{"compound": "α-cristobalite SiO2(101) with 4.9 single silanols per nm²", "system": "band of the Hf-O stretch of OH bonded to two Hf (mixed with the skeletal bend at Hf bonded to three Cl and two O; one mode per cell) at the reacting site after the step Hf-O-H* + HfCl4 → Hf-O-HfCl3* + HCl (earlier: HfCl4 binds at O-H and loses Cl as HCl, then H2O replaces the grafted group's Cl with OH, releasing HCl (three times)), 1.6 nm² cell", "method": "rev-vdW-DF2", "remark": "not checked against measurements; the product may have lower forms", "I_IR per cell (E ⊥ surface) [km/mol]": 0.7}